PtAu3, slab cut parallel to the (110) plane, about 8 Å thick ({100} on the underlying cubic axes), with Fe for the outermost Au by DFT (r2SCAN) -> D(E) averaged from about 0.2 eV below to about 0.2 eV above EF 0.812 states/eV per atom, spin polarisation of the electronic states near the Fermi level -70.77 %, maximum atom-resolved spin moment 3.413 μ_B
MgFe3O5 (No. 63) by HLE17 (remark: not the ground state) -> D(E) averaged from about 0.4 eV below to about 0.4 eV above EF 0.312 states/eV per atom, spin polarisation of the electronic states near the Fermi level -99.78 %, maximum atom-resolved spin moment 3.932 μ_B